compound & case & theory & remark & ¹¹⁵In NMR quadrupolar coupling parameter C_Q [MHz] & EFG tensor asymmetry \\
\hline
glassy InGaZnO4 & In atom (bonded to 5 O; 3.87 Å from the defect) at interstitial H (charge +1; as a hydroxyl; nearest metals Zn at 2.3 Å, Zn at 2.4 Å, Zn at 2.5 Å, In at 2.5 Å and In at 2.7 Å) & DFT (r2SCAN) & such values missed their lab check, which had only other elements; a learned potential made the glass; the sign means little, as η is near 1 & 265 & 0.92 \\